DFT results

| formula | space group | case | functional | mean nearest-neighbor separation [Å] | extent of the slab's atomic coordinates along the surface normal [Å] | shortest nearest-neighbor distance [Å] |
|---|---|---|---|---|---|---|
| indium tin telluride (InSn2Te3) | No. 164 | (11-20) face, 4.4 Å film | r2SCAN meta-GGA | 2.931 | 2.517 | 2.914 |